{"formula": "clean amorphous Al2O3", "case": "reaction Ru(tmm)(CO)3 → Ru(tmm)(CO)2* + CO (Ru(tmm)(CO)3 = tricarbonyl(trimethylenemethane)ruthenium) at a full inhibitor layer of (dimethylamino)trimethylsilane (bound by SiMe3(NMe2) → SiC4H12N* + CH3*; 0.9 per nm²), 1.11 nm² cell", "xc": "r2SCAN+rVV10", "remark": "an unconfirmed saddle; one patch of a glass that a learned potential made", "Bader charge on the reacting O atom in the transition state [e]": -1.64, "Bader charge on the reacting Ru atom in the transition state [e]": 0.86, "Bader charge on the reacting C atom in the transition state [e]": 1.14}
{"formula": "pristine Cu(111)", "case": "reaction [C8H17O3P]H* + HfCl4 → [C8H17O3P]HfCl3* + HCl at a full inhibitor layer of octylphosphonic acid (bound by OctPO3H2 → PC8H18O3* + ½ H2; 5.4 per nm²), less one molecule per cell,, 1.48 nm² cell", "xc": "r2SCAN+rVV10", "remark": "the reference layer relaxed to a lower form", "Bader charge on the reacting O atom in the transition state [e]": -1.51, "Bader charge on the reacting H atom in the transition state [e]": 0.41, "Bader charge on the reacting Hf atom in the transition state [e]": 2.57, "Bader charge on the reacting Cl atom in the transition state [e]": -0.41}
{"formula": "amorphous SiO2 with 4.1 OH per nm²", "case": "reaction O-H* + Si(NCO)4 → O-Si(NCO)3* + HNCO at a full inhibitor layer of (dimethylamino)trimethylsilane (bound by SiMe3(NMe2) + H* → SiC3H9* + C2H7N; 2.8 per nm²), 1.45 nm² cell", "xc": "r2SCAN+rVV10", "remark": "one patch of a glass that a learned potential made; the slab has a lower form", "Bader charge on the reacting O atom in the transition state [e]": -1.58, "Bader charge on the reacting H atom in the transition state [e]": 0.59, "Bader charge on the reacting Si atom in the transition state [e]": 3.29, "Bader charge on the reacting N atom in the transition state [e]": -1.61}
{"formula": "amorphous TiO2 with 4.1 OH per nm², carrying the product of O-H* + Mo(MeCp)(CO)2(NO) → O-Mo(CO)2(NO)* + MeCpH", "case": "reaction Mo(CO)2(NO)* + H2 → MoH(CO)2(NO)* + H* (with that H on an atom that held the fragment), 1.46 nm² cell", "xc": "r2SCAN+rVV10", "remark": "one patch of a glass that a learned potential made", "Bader charge on the reacting O atom in the transition state [e]": -1.12, "Bader charge on the reacting Mo atom in the transition state [e]": 1.67}
{"formula": "amorphous HfO2 with 6.7×10¹⁴ OH/cm²", "case": "reaction Hf(NMe2)4 → HfC8H24N4(H)* (in which the surface's O-H bond parts, with what it took from the surface in brackets; Hf(NMe2)4 = tetrakis(dimethylamido)hafnium) at a full inhibitor layer of p-toluidine (bound by toluidine + OH* → C7H8N* + H2O; 4.2 per nm²), less one molecule per cell,, 1.19 nm² cell", "xc": "r2SCAN+rVV10", "remark": "one patch of a glass that a learned potential made", "Bader charge on the reacting O atom in the transition state [e]": -1.32, "Bader charge on the reacting H atom in the transition state [e]": 0.58, "Bader charge on the reacting N atom in the transition state [e]": -1.22}
{"formula": "bare TiN(100)", "case": "reaction C3H7O* + H2 → iPrOH + H* at a full inhibitor layer of isopropanol (bound by iPrOH → C3H7O* + ½ H2; 5.0 per nm²), 1.78 nm² cell", "xc": "r2SCAN+rVV10", "remark": "the reference surface relaxed to a lower form", "Bader charge on the reacting O atom in the transition state [e]": -1.17}
{"formula": "amorphous MoO3, OH coverage 4.1 nm⁻² (native MoOx model)", "case": "reaction O-[C6H11]* + Ru(EtCp)2 → O-Ru(EtCp)* + [C6H11]EtCp (Ru(EtCp)2 = bis(ethylcyclopentadienyl)ruthenium) at a full inhibitor layer of 3-hexyne (bound by hexyne + H* → C6H11*; 2.7 per nm²), less one molecule per cell,, 1.46 nm² cell", "xc": "r2SCAN+rVV10", "remark": "one patch of a glass that a learned potential made", "Bader charge on the reacting O atom in the transition state [e]": -1.12, "Bader charge on the reacting Ru atom in the transition state [e]": 0.83}
{"formula": "wurtzite CoO(0001) with 5.7 bridging OH per nm² (a model of cobalt's native oxide)", "case": "reaction Ru(tmm)(CO)3 → Ru(tmm)(CO)2* + CO (Ru(tmm)(CO)3 = tricarbonyl(trimethylenemethane)ruthenium) at a full inhibitor layer of butylphosphonic acid (bound by BuPO3H2 → PC4H10O3* + H*; 2.8 per nm²), less one molecule per cell,, 1.40 nm² cell", "xc": "r2SCAN+rVV10", "remark": "an unconfirmed saddle", "Bader charge on the reacting O atom in the transition state [e]": -1.25, "Bader charge on the reacting Ru atom in the transition state [e]": 0.88, "Bader charge on the reacting C atom in the transition state [e]": 1.11}
{"formula": "amorphous WO3 with 4.1 OH per nm² (a model of tungsten's native oxide), carrying the product of O-H* + MoCp2H2 → O-MoH2(C5H5)* + CpH", "case": "reaction MoH2(C5H5)* + H2 → MoH3(C5H5)* + H* (with that H on an atom that held the fragment), 1.46 nm² cell", "xc": "r2SCAN+rVV10", "remark": "an unconfirmed saddle; one patch of a glass that a learned potential made", "Bader charge on the reacting O atom in the transition state [e]": -1.12, "Bader charge on the reacting Mo atom in the transition state [e]": 1.71}
{"formula": "pristine Pt(111)", "case": "reaction C6H9* + H2O → hexyne + OH* at a full inhibitor layer of 3-hexyne (bound by hexyne → C6H9* + ½ H2; 3.0 per nm²), 1.67 nm² cell", "xc": "r2SCAN+rVV10", "Bader charge on the reacting O atom in the transition state [e]": -1.05, "Bader charge on the reacting H atom in the transition state [e]": 0.42}
{"formula": "amorphous InGaZnO4 with 6.9×10¹⁴ OH/cm²", "case": "reaction O-H* + Hf(NEtMe)4 → O-Hf(NEtMe)3* + HNEtMe (Hf(NEtMe)4 = tetrakis(ethylmethylamido)hafnium), 2.33 nm² cell", "xc": "r2SCAN+rVV10", "remark": "one patch of a glass that a learned potential made; other bonds change too; the slab has a lower form", "Bader charge on the reacting O atom in the transition state [e]": -1.29, "Bader charge on the reacting H atom in the transition state [e]": 0.55, "Bader charge on the reacting Hf atom in the transition state [e]": 2.50, "Bader charge on the reacting N atom in the transition state [e]": -1.26}
{"formula": "hydroxylated hexagonal La2O3(0001) (10.0 OH/nm²)", "case": "reaction Ru(tmm)(CO)3 → RuC7H6O3* (in which the surface's O-H bond parts; Ru(tmm)(CO)3 = tricarbonyl(trimethylenemethane)ruthenium) at a full inhibitor layer of aniline (bound by aniline + OH* → C6H6N* + H2O; 3.3 per nm²), less one molecule per cell,, 1.20 nm² cell", "xc": "r2SCAN+rVV10", "remark": "the slab has a lower form; the surface has many forms, and lower ones may exist", "Bader charge on the reacting O atom in the transition state [e]": -1.17, "Bader charge on the reacting H atom in the transition state [e]": 0.57, "Bader charge on the reacting C atom in the transition state [e]": 1.07}
{"formula": "Cu2O(100) with 5.6 bridging OH per nm² (a model of copper's native oxide), carrying the product of O-H* + Ru(dmpd)2 → O-Ru(dmpd)* + Hdmpd", "case": "reaction Ru(dmpd)* + H2 → RuH(dmpd)* + H* (with that H on an atom that held the fragment), 1.43 nm² cell", "xc": "r2SCAN+rVV10", "remark": "an unconfirmed saddle; the precursor's own reaction is doubtful; the reference surface relaxed to a lower form", "Bader charge on the reacting O atom in the transition state [e]": -1.08, "Bader charge on the reacting Ru atom in the transition state [e]": 0.81}
{"formula": "(110)-oriented Mo with a (2×1) superstructure of O in threefold hollows (one O per two surface Mo atoms)", "case": "reaction C4H9S* → C4H8 + S* + H* at a full inhibitor layer of butanethiol (bound by BuSH → C4H9S* + ½ H2; 5.0 per nm²), 1.82 nm² cell", "xc": "r2SCAN+rVV10", "Bader charge on the reacting O atom in the transition state [e]": -1.11, "Bader charge on the reacting S atom in the transition state [e]": -0.71, "Bader charge on the reacting H atom in the transition state [e]": 0.39}
{"formula": "β-Si3N4(0001) with 6.0 OH and 6.0 NH per nm², carrying the product of Mo(cht)(CO)3 → Mo(cht)(CO)2* + CO", "case": "reaction Mo(cht)(CO)2* + H2 → Mo(cht)(CO)2(H2) (which leaves the surface), 1.50 nm² cell", "xc": "r2SCAN+rVV10", "remark": "the precursor's own reaction is doubtful; the slab has a lower form", "Bader charge on the reacting O atom in the transition state [e]": -1.49, "Bader charge on the reacting Mo atom in the transition state [e]": 1.39}